Computed values

B2Nb2SO7 [Cm] was studied in r2SCAN meta-GGA (remark: doubtful: it includes the strain energy of another functional's geometry), where its energy of mixing from BNbO4 and BNbS4 in the I41/amd structure equals 174.6 meV/atom.